First-principles data

- hexagonal VBaSe3: r²SCAN permittivity at 633 nm (ε1) 6.8, permittivity at 633 nm (ε2) 3.4
- Mg3HfZr12 [P4/mmm]: r²SCAN permittivity at 633 nm (ε1) -5.8, permittivity at 633 nm (ε2) 22
- Mg-In-Sn compound MgIn5Sn4 [P4/mmm]: r²SCAN permittivity at 633 nm (ε1) -38, permittivity at 633 nm (ε2) 19
- LuPtSi (lutetium platinum silicide) [Pnma]: r²SCAN permittivity at 633 nm (ε1) 2.8, permittivity at 633 nm (ε2) 14
- LaAg5Al2 [Immm]: r²SCAN permittivity at 633 nm (ε1) -13, permittivity at 633 nm (ε2) 11
- Na2MnOsO6 (sodium manganese osmium oxide) [I4/m]: r2SCAN+U permittivity at 633 nm (ε1) 9.3, permittivity at 633 nm (ε2) 4.0
- Fe-Ni-Zn compound FeNi2Zn [Pmmm]: r²SCAN permittivity at 633 nm (ε1) -4.9, permittivity at 633 nm (ε2) 20
- DyIrSi3 [I4mm]: r²SCAN permittivity at 633 nm (ε1) 0.70, permittivity at 633 nm (ε2) 25